Computed values

r²SCAN+rVV10 gives LiK$_2$AsI$_6$ (R$\bar{3}$) an average QTAIM atomic volume of K of 24.1 Å3, an average QTAIM atomic volume of Li of 4.2 Å3, an average QTAIM atomic volume of As of 18.2 Å3 and an average QTAIM atomic volume of I of 49.5 Å3.

r2SCAN predicts that FeLaGe$_2$ (Cmmm) has an average QTAIM atomic volume of La of 22.3 Å3, an average QTAIM atomic volume of Fe of 14.0 Å3 and an average QTAIM atomic volume of Ge of 22.4 Å3.

r2SCAN gives Zn$_4$CoMn (C2/m) an average QTAIM atomic volume of Mn of 12.3 Å3, an average QTAIM atomic volume of Co of 13.5 Å3 and an average QTAIM atomic volume of Zn of 13.5 Å3.

r2SCAN gives VCrZn4 (F-43m) an average QTAIM atomic volume of V of 13.3 Å3, an average QTAIM atomic volume of Cr of 14.1 Å3 and an average QTAIM atomic volume of Zn of 14.3 Å3.

r²SCAN+U gives FeMn$_4$O$_8$ (C2/m) an average QTAIM atomic volume of Mn of 8.1 Å3, an average QTAIM atomic volume of Fe of 7.7 Å3 and an average QTAIM atomic volume of O of 13.9 Å3.

r2SCAN predicts that Na3Sc2RhO6 (C2/m) has an average QTAIM atomic volume of Na of 7.7 Å3, an average QTAIM atomic volume of Sc of 8.2 Å3, an average QTAIM atomic volume of Rh of 12.7 Å3 and an average QTAIM atomic volume of O of 13.8 Å3.

r2SCAN gives Al$_3$Pt$_2$Ca (C2/m) an average QTAIM atomic volume of Ca of 13.5 Å3, an average QTAIM atomic volume of Pt of 35.7 Å3 and an average QTAIM atomic volume of Al of 8.2 Å3.

r2SCAN predicts that Au$_3$Sc$_4$Y$_2$C$_3$ (C2/c) has an average QTAIM atomic volume of Y of 15.5 Å3, an average QTAIM atomic volume of Sc of 10.3 Å3, an average QTAIM atomic volume of Au of 28.2 Å3 and an average QTAIM atomic volume of C of 18.4 Å3.

r2SCAN gives Al$_2$CoSc (Cmcm) an average QTAIM atomic volume of Sc of 11.4 Å3, an average QTAIM atomic volume of Co of 27.4 Å3 and an average QTAIM atomic volume of Al of 12.0 Å3.

r²SCAN+U predicts that HfNpAcO$_6$ (P$\bar{3}$1c) has an average QTAIM atomic volume of Ac of 23.2 Å3, an average QTAIM atomic volume of Np of 15.3 Å3, an average QTAIM atomic volume of Hf of 10.1 Å3 and an average QTAIM atomic volume of O of 16.1 Å3.

r2SCAN predicts that Hf2CrRh (P4/mmm) has an average QTAIM atomic volume of Hf of 14.6 Å3, an average QTAIM atomic volume of Cr of 17.1 Å3 and an average QTAIM atomic volume of Rh of 21.3 Å3.

r2SCAN gives ZnRh$_3$V$_2$ (P4/mmm) an average QTAIM atomic volume of V of 9.5 Å3, an average QTAIM atomic volume of Rh of 17.0 Å3 and an average QTAIM atomic volume of Zn of 11.1 Å3.

r2SCAN predicts that Zr2TiRu5B2 (P4/mbm) has an average QTAIM atomic volume of Zr of 12.3 Å3, an average QTAIM atomic volume of Ti of 9.2 Å3, an average QTAIM atomic volume of Ru of 17.1 Å3 and an average QTAIM atomic volume of B of 7.8 Å3.

r2SCAN predicts that NiZr$_2$ (C2/m) has an average QTAIM atomic volume of Zr of 18.5 Å3 and an average QTAIM atomic volume of Ni of 19.4 Å3.

r²SCAN+rVV10 predicts that C$_7$H$_{15}$BF$_3$N$_3$O$_3$S (P$\bar{1}$) has an average QTAIM atomic volume of C of 8.5 Å3, an average QTAIM atomic volume of H of 6.6 Å3, an average QTAIM atomic volume of B of 3.2 Å3, an average QTAIM atomic volume of O of 18.0 Å3, an average QTAIM atomic volume of N of 11.0 Å3 and an average QTAIM atomic volume of S of 4.9 Å3.

r2SCAN predicts that InTl$_3$F$_6$ (Fm$\bar{3}$m) has an average QTAIM atomic volume of Tl of 30.7 Å3, an average QTAIM atomic volume of In of 10.9 Å3 and an average QTAIM atomic volume of F of 16.4 Å3.